First-principles data

Calculations on Cu2 In1 Ir1 Sc4 [#166] with HSE06 yield a density of electronic states g(E) within roughly 0.4 eV on either side of the Fermi level of 0.481 states/eV per atom.
Calculations on neutral interstitial H in Nb2 Ta1 [#65] (24-atom supercell) with PBEsol yield a density of electronic states g(E) within roughly 0.4 eV on either side of the Fermi level of 1.243 states/eV per atom.
With PBEsol, we obtain for a neutral Al vacancy defect in ordered BaGa0.5Al0.5 [#160] (28-atom supercell) a density of electronic states g(E) within roughly 0.4 eV on either side of the Fermi level of 0.985 states/eV per atom.
With HSE06, we obtain for Y on a lattice site in Au [#229] (1-in-32 replacement) a density of electronic states g(E) within roughly 0.4 eV on either side of the Fermi level of 0.221 states/eV per atom.
With PBEsol, we obtain for O2 Ru1 [#205] a density of electronic states g(E) within roughly 0.4 eV on either side of the Fermi level of 0.535 states/eV per atom.
Calculations on 1T-HfTe2 with LDA+SOC yield a density of electronic states g(E) within roughly 0.4 eV on either side of the Fermi level of 0.318 states/eV per atom.
With rev-vdW-DF2, we obtain for Pb replacing Pt in Pt2 Te3 [#167] (1-in-12 replacement) a density of electronic states g(E) within roughly 0.4 eV on either side of the Fermi level of 0.525 states/eV per atom.
With r2SCAN, we obtain for a neutral C vacancy defect in C1 Ge3 Lu5 [#193] (36-atom supercell) a density of electronic states g(E) within roughly 0.4 eV on either side of the Fermi level of 0.315 states/eV per atom.